DFT results

Calculations on a slab cut parallel to the (11-20) plane of AlBN2 (thickness ≈ 7 Å, indices referred to the ordered cell, Ga substituted for the outermost Al) with optB88-vdW yield a CBM depth below vacuum of 3.46 eV.

With PET-OMAD-S (machine-learned potential), we obtain for the neutral As_Sb defect in tetragonal Ga3AsSb2 (space group I-4m2) (pure-element reservoirs, 30-atom supercell) an E_form of -0.33 eV.